Task: estimate the PBE0-D3(BJ)//ωB97X-D3(BJ) result for the gas-phase formation of SiHI₂OCH₂CH₃ and H₂ from SiH₂I₂ and CH₃CH₂OH by protonolysis.
Answer: enthalpy of reaction at 298 K -95.9 kJ/mol

Task: estimate the TASK result for a silicon vacancy near the interface of Hf₀.₅Zr₀.₅O₂/SiO₂ on the (001) surface of Si (at a depth of 1.7 Å in the Si from interface 1, between its upper (001) surface and SiO₂, site bound to 4 Si) (remark: one site in one model; shallow levels aren't counted; includes a wider rearrangement of the stack).
Answer: thermodynamically stable charge state across the entire band gap of Si 0.00 e

Q: What does DD-PBE0 give for interstitial H in amorphous In-Ta-O with an In/Ta atomic ratio of 5/1 (avg. over sites) (remark: a learned potential made the glass; leaves out levels buried in the valence band, so may be too shallow)?
A: The E_KS − E_CBM for the occupied H level, q = -1 is -2.92 eV.

Task: estimate the r2SCAN+rVV10 result for an isolated Co adatom on Al(111) with 25% Ti in the top layer (remark: the adatom is metastable, as it's lower once it enters or rearranges the surface; functionals disagree on its spin; the added element's arrangement is assumed).
Answer: nearest-neighbour distance to Ti at the preferred adsorption site 2.17 angstrom, h_ad at the global-minimum site (zero at the clean surface's outermost atom) 1.44 angstrom and abs(m_s) of the adatom from Hirshfeld partitioning, lowest-energy adsorption site 1.55 Bohr magnetons

Q: What does ωB97M-V//ωB97X-D3(BJ) give for the vapor-phase conversion of RhF₆ to Rh(N(CH₃)₂)F₅ by ligand exchange with SiH₃N(CH₃)₂ (byproduct SiH₃F) (remark: not checked against measurements; spin-contaminated)?
A: The enthalpy of reaction at 298 K is -376.7 kJ/mol, the ΔG_r at 1 bar and 100 °C is -376.4 kJ/mol, the ΔG_r at 1 bar and 200 °C is -376.1 kJ/mol, the ΔG_r at 1 bar and 300 °C is -375.8 kJ/mol and the ΔG_r at 1 bar and 400 °C is -375.4 kJ/mol.

Q: What does BEEF-vdW on rescaled rev-vdW-DF2 geometries give for Rh in place of one Co atom 0.1 Å below the Co/Si-terminated CoSi(100) surface (remark: the same calculation in rev-vdW-DF2 missed its lab check on pure metals; the clean slab may be magnetic)?
A: The energy to replace one cobalt atom with rhodium, using solid rhodium and ferromagnetic solid cobalt as reservoirs is -0.81 eV.

Q: What does DD-RSH-CAM give for Na on Al's site in Al8SbAs7 in F-43m (an ordered alloy, on the 16e site with 4 As neighbours at a mean 2.48 Å)?
A: The zero-phonon energy for electron capture at a centre of charge -1 is 1.01 eV, the relaxation energy E_rel (electron capture, initial charge -1) is 0.21 eV, the mean phonon energy ħω for electron capture at q = -1 is 34 meV, the Huang–Rhys factor S (lower bound, electron capture, q = -1) is 6.3, the classical electron capture barrier for charge state -1 is 0.75 eV and the photoluminescence peak energy for radiative recombination of a conduction-band electron with the defect in charge state -1 is 0.80 eV.

Task: estimate the ωB97M-V//r2SCAN+rVV10 result for the reaction O-H* + Si2Cl6 → O-Si(SiCl3)Cl2* + HCl (first ligand exchange; SiCl3 = trichlorosilyl) on amorphous Al₂O₃ surface with an OH density of 7.2 nm⁻² (1.11 nm² slab cell) (remark: r2SCAN+rVV10 missed its lab check on barriers; a higher saddle may lie on the way; one patch of a glass that a learned potential made; other bonds change too).
Answer: ΔE‡ (from the adsorbed state) 0.27 eV, ΔE_TS with reactants at infinite separation as reference -1.23 eV, reverse barrier from the adsorbed products 0.58 eV and effective energy barrier including the desorption step (largest climb from any state to any later state) 0.41 eV

Q: What does HSE06 give for V_Ga near the interface of Al₂SiO₅ with the (0001) face of GaN (3.5 Å into the GaN from interface 1 (Ga-face (0001) GaN against Al₂SiO₅), site bonded to 4 N) (remark: one site in one model; the defect moves or rebonds away from this site; this method missed its lab check)?
A: The isotropic hyperfine coupling constant A_iso of the 14N nucleus with the most spin density, charge state +4 is 68.4 MHz.

Q: What does PBE0-D3(BJ) on r2SCAN+rVV10 geometries give for the reaction Ga-O + H2S → Ga-SH + H-O of one molecule with one Ga-O bond in a-Ga₂O₃ (avg. over 3 typical bond sites) (remark: the same calculation in r2SCAN+rVV10 missed its lab check on reaction energies; a learned potential made the glass; the search is unsure in glasses with a metal; many such bonds gave no path; at some sites the attacked bond doesn't fully break; at some sites it includes a lasting rearrangement of the glass)?
A: The reaction energy relative to the gas-phase molecule and the pristine glass (negative = exothermic) is 1.27 eV.

Task: estimate the r2SCAN molecular dynamics result for the recoil ejection of Si(OH)2 from the surface of amorphous SiO₂ with 2.1 OSiMe3/nm² and 2.1 OH/nm² (17.43 eV kick of the Si(OH)₂ group as a whole away from the surface along its normal, attached through 2 Si-O bonds, Si 4.83 Å below the topmost atom, 1.45 nm² cell at 0 K, one trajectory, fragment = kicked atoms with any co-departing ligands, minus dropped ones) (remark: may be off, as the trajectory didn't conserve energy well; a learned potential made the glass).
Answer: sphere-integrated spin magnetization of the escaping fragment at 86.69 fs 0.00 Bohr magnetons, sphere-integrated spin magnetization of the escaping fragment at 110.51 fs 0.00 Bohr magnetons, sphere-integrated spin magnetization of the escaping fragment at 138.64 fs 0.00 Bohr magnetons, sphere-integrated spin magnetization of the escaping fragment at 182.37 fs 0.00 Bohr magnetons, sphere-integrated spin magnetization of the escaping fragment at 226.12 fs 0.00 Bohr magnetons and sphere-integrated spin magnetization of the escaping fragment at 284.26 fs 0.00 Bohr magnetons

Q: What does LAK on r2SCAN geometries give for MgZnO2 (Pmc21) with Ce on 3.12% of the Mg sites (6.6×10²⁰ cm⁻³) (ordered alloy, periodic array of neutral dopants, at the undoped r2SCAN lattice, no spin-orbit coupling) (remark: not checked against measurements; one dopant per cell can't show mixed charge states)?
A: The free electrons per dopant is 1.

Task: estimate the r2SCAN+rVV10 result for surface-hydroxylated hexagonal La₂O₃(0001) with a rearranged, OH-bearing structure, after adsorption of 5.0 × 10¹⁴ HF molecules/cm² (lateral cell area of 1.20 nm²) (remark: a rebuilt layer, which a real surface needn't reach).
Answer: average Bader charge, before surface modification, on surface La atoms that receive 1 added H 2.09 e, post-modification mean Bader charge of surface La bound to 1 added H 2.14 e, avg. La-O back bond length, surface before modification, intact bonds, surface La with 1 added H 2.490 angstrom and mean bond distance from surface La carrying 1 added H to its back-bonded O neighbors, intact bonds, after modification 2.535 angstrom

Q: What does r²SCAN give for He trapped at a vacancy of W in WN in Pm-3m (He next to 4 N)?
A: The partial charge on helium from Bader analysis is -0.08 e and the V_Bader(He) is 5.0 Å3.

Q: What does r²SCAN give for the C–B complex (C_Si–B_Si) in 4H-SiC (4H polytype, charge 0, C1 symmetry, local vibrational mode: the 2nd highest of 5 found about its light atoms, mostly of atoms other than the defect's C and B, in a phonon gap) (remark: its lab check passed, but had no case like this; further local modes may be missing)?
A: The ¹¹B→¹⁰B isotope shift of the harmonic frequency for the defect's B atom is 1.1 cm^-1.

Q: What does rev-vdW-DF2 give for inward transport of atomic nitrogen at the PtSi (011) facet terminated by silicon (axis setting b < a < c, 1.3 N atoms nm⁻², from the most stable adsorption site to that in the 0–2.37 Å depth window) (remark: not checked against measurements; metastable, as a structure with a displaced host atom lies lower; the saddle leads to a state with a displaced host atom; not the effective barrier, as the route passes a lower minimum that would trap the atom)?
A: The saddle-point energy relative to the initial site, ZPE not included is 1.19 eV.

Q: What does PBE0-D3(BJ) on r2SCAN+rVV10 geometries give for the reaction As-As + HF → As-F + H-As of one molecule with one As-As bond in a-As₂Se₃ (at one 2.57 Å bond picked for a low product, with the attacked As bonded to 2 Se and 1 As, and the leaving As to 2 Se and 1 As at angles of 97° and 98° to the bond) (remark: the same calculation in r2SCAN+rVV10 missed its lab check on reaction energies; a learned potential made the glass)?
A: The reaction energy relative to the gas-phase molecule and the pristine glass (negative = exothermic) is 0.12 eV.

Task: estimate the PBE0-D3(BJ)/SMD//B3LYP-D4 with no outer waters result for the reaction of [Pb(H₂O)₆]²⁺ with HPO₄²⁻ in water to give [Pb(HPO₄)(H₂O)₄] and 2 H₂O (ligand, in any protonation state: phosphate) (remark: the same calculation in ωB97M-V/SMD missed its lab check; the method's mean absolute error on like measurements is 10.0 log units).
Answer: log10 of the complex formation constant at 25 °C 14.5

Task: estimate the ωB97M-V//r2SCAN+rVV10 result for the ligand transfer F* + SnCl4 → Cl* + SnFCl3, which hands Cl to a top Zr atom (originally bonded to 5 F and 3 O) on fluorinated monoclinic ZrO₂(1̄11) surface at a F coverage of 18.0 nm⁻² (lateral cell area of 1.33 nm²) (remark: not checked against measurements; the starting site has a lower form; the surface is metastable, as it has a lower form).
Answer: most strongly bound state energy found, relative to the isolated reactants -0.73 eV

Q: What does TASK on r2SCAN geometries give for ZnSe (F-43m) with In on 6.25% of the Zn sites (1.4×10²¹ cm⁻³) (periodic array of neutral dopants, at the undoped r2SCAN lattice, no spin-orbit coupling) (remark: not checked against measurements; its carriers are neither clearly free nor bound)?
A: The computed energy gap between the highest occupied and lowest unoccupied bands of the doped cell on the k-point mesh is 0.103 eV.

Task: estimate the transition-state theory on HSE06-D3(BJ)//r2SCAN+rVV10 result for the etch step (*N)3SiF + HF(g) → (*N)2SiF2 + *NH (HF breaking the Si-N back bond) on amorphous Si3N4 with 4.3 NH2 and 4.3 NH per nm² (at the Si that starts bonded to F at 1.61, N at 1.74, N at 1.74 and N at 1.75 Å, whose 1.75 Å bond breaks, 1.16 nm² cell) (remark: r2SCAN+rVV10 missed its lab check on barriers; a proton is already shared or passed in the adsorbed state; its edge-sharing tetrahedra may be unusually reactive; one patch of a glass that a learned potential made; one site of one small amorphous model; the surface is metastable, as it has a lower form).
Answer: base-10 logarithm of the first-order rate constant in s⁻¹ for reaction of the adsorbed reactant at 25 °C -22.2, base-10 logarithm of the first-order rate constant in s⁻¹ for reaction of the adsorbed reactant at 250 °C -7.1 and base-10 logarithm of the first-order rate constant in s⁻¹ for reaction of the adsorbed reactant at 600 °C 0.9

Task: estimate the LAK on r2SCAN geometries result for an O atom (bonded to 4 In at 2.14 to 2.21 Å) in amorphous oxide of In and Zn in the atomic ratio 5:1 (defect-free quenched configuration #5) (remark: such values missed their lab check; a learned potential made the glass).
Answer: C_Q(¹⁷O) 2.45 MHz

Q: What does r²SCAN give for an O atom (bonded to 2 Ga and 1 Zn; 3.58 Å from the defect) at an O vacancy (charge 0; the missing O was bonded to 2 In and 1 Ga; nearest metals In at 1.3 Å, In at 1.8 Å, Ga at 2.9 Å, Zn at 3.3 Å and Zn at 3.5 Å) in amorphous In-Ga-Zn oxide (In:Ga:Zn = 1:3:2) (remark: not checked against measurements; a learned potential made the glass; with the core hole its sign may differ)?
A: The initial-state O 1s core-level binding energy shift relative to the O average in the defect-free film is 0.09 eV and the O 1s binding energy shift in the initial-state approximation, relative to the same atom without the defect is 0.04 eV.

Q: What does HSE06-D3(BJ)//r2SCAN+rVV10 with a ωB97M-V cluster correction give for the reaction Si-H* + Si2Cl6 → Si-Si(SiCl3)Cl2* + HCl (ligand exchange on a hydrogen-ended surface; SiCl3 = trichlorosilyl) on (110) face of silicon with one hydrogen atom chemisorbed on every outermost atom (periodic cell with a 1.25 nm² cross section) (remark: not checked against measurements)?
A: The intrinsic activation energy (adsorbed state to transition state) is 2.83 eV, the saddle-point energy relative to the reactant asymptote is 2.31 eV, the reverse barrier from the adsorbed products is 1.89 eV and the overall E_a (max. rise from any state to a later state, incl. desorption) is 2.83 eV.

Task: estimate the transition-state theory on HSE06-D3(BJ)//r2SCAN+rVV10 result for the reaction SiH2Cl* → SiH2* + Cl* (decomposition of an adsorbed fragment; the group's Cl moves to a surface Si atom that is three or more bonds from its site, and its Si atom bonds to a surface Si atom that is two bonds from its site) at the two atoms of one dimer (Si-SiH2Cl and Si-Cl) on otherwise clean Si(001)-2×1, with one Ge atom in the nearest like top site that isn't bonded to the site (2.36 nm² cell) (remark: r2SCAN+rVV10 missed its lab check on barriers; a state with two lone dangling bonds may have a lower, spin-polarized form; the reference surface relaxed to a lower form).
Answer: lg(k/s⁻¹) at 400 °C 7.8, lg(k/s⁻¹) at 600 °C 8.7, lg(k/s⁻¹) at 800 °C 9.3 and lg(k/s⁻¹) at 1000 °C 9.7

Task: estimate the HSE06 result for C_i near the SiO₂/4H-SiC(0001) and (000-1) interfaces (structure model 3) (1.5 Å deep in the 4H-SiC from interface 1, Si face (0001) in contact with SiO₂, bonds to 2 C + 1 Si in charge state +2, to 1 C + 3 Si in charge state -2) (remark: one site in one model; the defect moves or rebonds away from this site; its depth differs with its charge; this method missed its lab check).
Answer: isotropic C1̄3 hyperfine parameter of the atom with the largest spin population, charge +1 242.6 MHz

Task: estimate the optB86b-vdW on r2SCAN geometries result for a Hf-on-Pd substitution (Hf_Pd) in Pd₂Si in P6̄2m (most favorable crystallographically distinct site, rich conditions limited only by the pure elements or spontaneous vacancies, no other intermetallics or compounds included) (remark: not checked against measurements; the whole cell distorts, so it may depend on the cell's size).
Answer: dissolution energy of Hf from bulk Hf (Pd-rich) -0.15 eV and dissolution energy of Hf from bulk Hf (Si-rich) -1.16 eV

Task: estimate the ωB97X-D3(BJ) result for the gas-phase protolysis WH2(O)Cl2 + H2 → WH3(O)Cl + HCl.
Answer: reaction entropy change ΔS at 298 K and a pressure of 1 bar 26.2 J/(mol K) and zero-point energy correction to the reaction enthalpy 6.9 kJ/mol

Q: What does PBEsol at r2SCAN's lattice give for the Be–As complex (Be_Ga–As_N) in α-GaN (charge 0, Cs symmetry, local vibrational mode: the highest of 2, in a phonon gap) (remark: its lab check passed, but had no case like this)?
A: The harmonic frequency ω is 408 cm^-1.

Task: estimate the r²SCAN result for an ordered substitutional alloy with Sc occupying 1/16 of the Ru sites in Ru in P6₃/mmc (charge-neutral Ru₁₅Sc cell with P6̄m2 symmetry, under [0001] uniaxial tensile stress, remaining stresses zero) (remark: run without spin, though a magnetic state lies lower at the highest stress).
Answer: volume change at 15% tensile strain 8.7 % and volume change at 17.5% tensile strain 10.1 %

Task: estimate the r²SCAN result for a self-supporting film (orientation (110), thickness 0.7 nm) of Nb in Im3̄m (3 atomic planes, ordered array of 6.4 H adatoms per nm² on the upper surface) (remark: not checked against measurements).
Answer: E_ads per H atom (vs. ½ H₂, negative = exothermic, ZPE excluded) -1.02 eV

Q: What does r2SCAN+rVV10 give for one H2O molecule in amorphous Hf2Si2O5N2 (at one cell's bottleneck, in a ring of 3 Hf, 2 Si, 1 N and 4 O atoms, centred 1.84 Å from the nearest atom of the undisturbed glass, closest contact H to O 1.45 Å) (remark: a learned potential made the glass; for the intact gas, which may also react with the glass)?
A: The site-to-site jump distance across the barrier is 3.4 angstrom, the maximum net displacement of a glass atom in the jump over the barrier is 0.7 angstrom, the diffusion barrier of that individual hop from its less stable site, with coarser settings is 1.01 eV and the hopping barrier for that one jump from its deeper minimum, using coarser settings is 1.36 eV.